First-principles data

* monoclinic RbCr₃O₈ (space group C2/m): r2SCAN theoretical density 3.28 g cm⁻³, energy relative to competing phases -39 meV per atom, cohesive energy E_c 4.89 eV/atom
* tetragonal Li₂WS₄ (space group I4̄): LDA volume per atom 20.7 Å3/atom